- CdI2-type SiS2 in P-3m1: r2SCAN+rVV10 calculated VBM–CBM gap 1.70 eV
- P1 Pt1 S1 Y2 in No. 194, no spin: r2SCAN+rVV10 calculated VBM–CBM gap 0.00 eV